Calculated properties

Q: What does r2SCAN+rVV10 give for the band of the torsion of OH bonded to Si (2 modes per cell) at the reacting site before the step O-H* + O-MoCl4* → (O)2MoCl3* + HCl (earlier: MoCl5 binds at O-H and loses Cl as HCl) on amorphous SiO₂ with 4.1 OH/nm² (1.5 nm² cell) (remark: not checked against measurements; one small patch, and a learned potential made the glass)?
A: The IR intensity per cell with the field normal to the surface is 15 km/mol.

Task: estimate the r2SCAN+rVV10 result for the band of the torsion of SiH2 bonded to Si (mixed with the motion of the slab's own bonds; the lower in wavenumber of 2 such; one mode per cell) at the reacting site after the step Si2H6(g) → Si2H5* + H* (at the two atoms of one dimer (bare Si and bare Ge)) on clean Si(001)-(2×1) surface (2.4 nm² cell) (remark: not checked against measurements; this method's intensities are noisy on Si and Ge, and weak ones by twofold or more; the product may have lower forms; less sure, as it couples to atoms that were held).
Answer: IR intensity per cell with the field normal to the surface 0.1 km/mol

Q: What does PBEsol give for the band of the antisymmetric Si-N stretch of NH bonded to two Si (one mode per cell) at the reacting site before the step N-H* + Hf(OMe)4 → N-Hf(OMe)3* + MeOH on β-Si3N4(0001) with 6.0 NH2 and 6.0 NH per nm² (1.5 nm² cell) (remark: not checked against measurements; less sure, as it couples to atoms that were held)?
A: The IR intensity per cell with the field normal to the surface is 1.5 km/mol.

Task: estimate the PBEsol result for the band of the bend of OH bonded to Hf (one mode per cell) at the reacting site after the step (O)2HfCl2* + H2O → (O)2HfCl(OH)* + HCl (earlier: HfCl4 binds at O-H and loses Cl as HCl, then the grafted group loses Cl as HCl to another O-H) on hydroxyl-terminated monoclinic HfO₂(1̄11) with 2.3 terminal and 2.3 bridged OH per nm² (1.3 nm² cell) (remark: not checked against measurements; the product may have lower forms; rough, from few k-points).
Answer: per-cell infrared absorption intensity summed over x and y in the surface plane 100 km/mol

Task: estimate the rev-vdW-DF2 result for the band of the symmetric Ru-N stretch of N bonded to two C and two Ru (mixed with the motion of the slab's own bonds; one mode per cell) at the reacting site before the step NMe2* + H* → HNMe2 (earlier: HNMe2 dissociates at a bond to H) on clean (0001) surface of ruthenium (1.0 nm² cell) (remark: not checked against measurements).
Answer: IR intensity per cell with the field normal to the surface 1.4 km/mol

Q: What does r2SCAN+rVV10 give for the band of the bend of NH bonded to three Ga (2 modes per cell) at the reacting site before the step H* + H* → H2(g) (at two bonded surface atoms (Ga-H and N-H)) on otherwise clean GaN(10-10) (1.3 nm² cell) (remark: not checked against measurements)?
A: The IR intensity per cell with the field normal to the surface is 6.2 km/mol.

Task: estimate the HSE06-D3(BJ) result for the band of the bend of OH bonded to two Al (the 4th highest in wavenumber of 4 such; one mode per cell) at the reacting site before the step O-H* + SiMe3Cl → O-SiMe3* + HCl on hydroxylated α-Al₂O₃(0001) (15.3 bridging OH/nm²) (1.4 nm² cell) (remark: not checked against measurements; less sure, as it couples to atoms that were held).
Answer: IR intensity per cell with the field normal to the surface 4.3 km/mol

Q: What does rev-vdW-DF2 give for the band of the O-H stretch of hydrogen-bonded OH bonded to two Ga (the highest in wavenumber of 4 such; 2 modes per cell) on hydroxylated (010)-oriented β-Ga₂O₃ surface with 5.8 × 10¹⁴ terminal and 5.8 × 10¹⁴ bridging OH per cm² (1.4 nm² cell) (remark: not checked against measurements)?
A: The IR intensity per cell with the field normal to the surface is 64 km/mol.

Task: estimate the PBEsol result for the band of the rock of CH3 bonded to C (mixed with the rock of CH3 bonded to N; the highest in wavenumber of 3 such; 3 modes per cell) at the reacting site after the step N-H* + Hf(NEtMe)4 → N-Hf(NEtMe)3* + HNEtMe on AlN(101̄0) passivated with one NH₂ group on every outermost Al and one H atom on every outermost N (0.9 nm² cell) (remark: not checked against measurements; the product may have lower forms).
Answer: IR intensity per cell with the field normal to the surface 3.7 km/mol

Q: What does PBEsol give for the band of the O-H stretch of OH bonded to Ge (3 modes per cell) at the reacting site before the step O-H* + Hf(NEtMe)4 → O-Hf(NEtMe)3* + HNEtMe on Ge(100)-(2×1):H,OH (one of each per dimer, OH at the same end of every dimer in a row) (1.3 nm² cell) (remark: not checked against measurements; rough, from few k-points)?
A: The per-cell infrared absorption intensity summed over x and y in the surface plane is 120 km/mol.

Q: What does rev-vdW-DF2 give for the band of the wag of CH2 bonded to C and S (mixed with the rock of CH3 bonded to C; one mode per cell) at the reacting site after the step EtSH → SEt* + H* (EtSH dissociates at a bond to H) on clean (111) surface of copper (0.9 nm² cell) (remark: not checked against measurements; the product may have lower forms)?
A: The IR intensity per cell with the field normal to the surface is 13 km/mol.